Simulation summary

Compound; Case; Method; Remark; Adsorption energy prior to reaction (negative values indicate binding) [eV]; E(separated products) − E(separated reactants) [eV]; ΔE from infinitely separated reactants to infinitely separated products for the best of the sites tested [eV]; Reaction energy ΔE_r before product desorption, referenced to the separated reactants [eV]; Desorption energy of the gas-phase product [eV]
α-cristobalite SiO2(101) at a hydroxyl coverage of 4.9 nm⁻² (one OH per silanol Si); "reaction Sn-O-H* + SiCl4 → Sn-O-SiCl3* + HCl (next cycle's ligand exchange; following O-H* + SnCl4 → O-SnCl3* + HCl and then O-SnCl3* + H2O → O-SnCl2(OH)* + HCl and then O-SnCl2(OH)* + H2O → O-SnCl(OH)2* + HCl and then O-SnCl(OH)2* + H2O → O-Sn(OH)3* + HCl; the grafted Sn is bonded to one O and one OH of the surface), 1.63 nm² supercell"; rev-vdW-DF2//r²SCAN+rVV10; "not checked against measurements; the starting surface has a lower form"; -0.49; -0.52; -0.57; -0.80; 0.28